{"compound": "ZrO2(001) (monoclinic, hydroxylated, bridging OH at 7.5 nm⁻²)", "system": "O atom (in C2H3O2; bonded to C, and to Zr of the surface) of reacted acetic acid (split into C2H3O2 (on Zr) and H (on O)), coverage 0.93 per nm²", "method": "HSE06 ΔSCF on r²SCAN+rVV10 geometries", "remark": "its lab check passed, but had no case like this; other products may be lower", "core-level O 1s binding energy (from the vacuum level of the adsorbate-free surface, calibrated to one measured line) [eV]": 536.57, "core-level O 1s binding-energy shift (relative to the substrate's own line) [eV]": 1.52}